Calculations on rhombohedral Rb₂AuBr (R3m) with PET-OMat-S (machine-learned potential) yield an elastic constant C44 of 6.70 GPa, a Poisson's ratio (Hill average) of 0.274, a longitudinal speed of sound in a polycrystal of 2.020 km/s, a transverse speed of sound in a polycrystal of 1.127 km/s and an elastic Debye temperature of 105.6 K.
Calculations on orthorhombic BaCaBeSb₂ (Cmc2₁) (under an applied pressure of 2 GPa) with DFT (PBEsol) yield a lowest optical phonon at the zone centre (negative if imaginary) of 54.45 cm⁻¹.
Calculations on Mg4ZnS2Te3 (R3m) with DFT (PBEsol) yield a volume of 28 Å³ per atom.
With DFT (PBEsol), we obtain for tetragonal ordered Ga₀.₅Al₀.₅N (P4̄m2) a volume of 11 Å³ per atom.
Calculations on orthorhombic Rb₄Li₂BiSb (Amm2) with DFT (PBEsol) yield a volume of 39 Å³ per atom.
Calculations on tetragonal ordered Mg₀.₅Zn₀.₅Te (I4̄2d) ((110) biaxial strain, ε = -1%) with hybrid DFT (HSE06) yield a lattice constant a of 6.319 Å, a lattice constant c of 12.42 Å, a density of 4.621 g/cm³, a mean distance to the nearest neighbour of 2.687 Å, a shortest distance from Zn to its first shell of neighbours of 2.656 Å and a longest distance from Zn to its first shell of neighbours of 2.665 Å.
Calculations on cubic TiCu₃ (Pm3̄m) with DFT (PBEsol) yield a bulk modulus of 147 GPa.
With DFT (PBEsol), we obtain for Au2GeSb (R3m) a resistivity times mean free path, ρλ (mean over directions) of 9.892 10⁻¹⁶ Ω m², a resistivity times mean free path, ρλ (in the basal plane) of 10.05 10⁻¹⁶ Ω m², a resistivity times mean free path, ρλ (along c) of 9.596 10⁻¹⁶ Ω m², a Poisson's ratio (Hill average) of 0.442, a longitudinal speed of sound in a polycrystal of 3.084 km/s and a transverse speed of sound in a polycrystal of 0.997 km/s.
With hybrid DFT (HSE06), we obtain for monoclinic Ba₂CuNiO₄ (C2/m) ((001) biaxial strain, ε = -3%) a largest spin moment on one atom of 0.648 μB, an energy relative to the unstrained cell of 18.84 meV/atom and a mean in-plane stress, positive in tension of -6.656 GPa.
Calculations on Ti3RePd2 (P4/mmm) (on the lattice of Ti3ReNi2) with r2SCAN+rVV10 yield a density of states within about 0.2 eV of the Fermi level of 0.893 states/eV per atom.
With r2SCAN+D3(BJ), we obtain for monoclinic AuGaSeS (C2) a highest zone-centre vibration of the computed cell of 364.3 cm⁻¹ and an energy of mixing from AuGaSe2 and AuGaS2 in the I-42m structure of -2.026 meV/atom.
With r2SCANh+SOC, we obtain for rhombohedral BaMgSe₂O₆ (R3̄) a calculated band gap of 5.6 eV.
With DFT (r2SCAN), we obtain for orthorhombic Ta₂ZrAsP₂ (Amm2) a density of 9.425 g/cm³, a mean distance to the nearest neighbour of 2.584 Å, a lattice constant a of 3.390 Å, a lattice constant b of 10.37 Å, a lattice constant c of 5.916 Å and a mean distance from the Zr site to its 6 nearest neighbours of 2.665 Å.
With DFT (LDA), we obtain for rhombohedral GaAlTe₃ (R32) a density of states within about 0.2 eV of the Fermi level of 0.131 states/eV per atom.
With DFT (PBEsol), we obtain for orthorhombic Zr₂Mo₂C₃Si (Imm2) (remark: without LO-TO splitting) a highest zone-center phonon of 608 cm⁻¹.
Calculations on tetragonal RhCu (P4/nmm) with DFT (PBEsol) yield a formation energy of 0.0 eV per atom.
Calculations on SrLaAg2Sb2 (P-3m1) with PET-MAD-S 1.6 (machine-learned potential) yield a formation energy of -0.8 eV per atom.
With DFT (r2SCAN), we obtain for rhombohedral Zr₂NiGa₃ (R3̄m) a volume of 16 Å³ per atom.
Calculations on orthorhombic Cu₂SiO₃ (Cmc2₁) with r2SCAN+D3(BJ) yield a calculated band gap of 1.6 eV.
With PET-OMat-S+D3(BJ) (machine-learned potential), we obtain for tetragonal MgSc₂SnN₄ (I4̄2m) (remark: without LO-TO splitting) a highest zone-center phonon of 625 cm⁻¹.
Calculations on hexagonal CaNbB₄ (P6/mmm) with DFT (r2SCAN) yield a resistivity from phonons at 300 K (in the basal plane) of 16.60 μΩ cm, a resistivity from phonons at 300 K (along c) of 38.72 μΩ cm, an electron-phonon coupling constant λ of 0.473 and an electrons' mean free path at 300 K of 7.230 nm.
With MS0, we obtain for tetragonal Y₂ZnIn (P4/mmm) (+2.4% uniaxial strain parallel to [001]) a calculated band gap of 0.0 eV.
Calculations on Ti2C (Fd-3m) with hybrid DFT (HSE06) yield a density of states within about 0.4 eV of the Fermi level of 0.332 states/eV per atom.
Calculations on tetragonal Mg₂GeSiSb₄ (I4̄) with r2SCAN+D3(BJ)-ATM yield a volume of 30 Å³ per atom.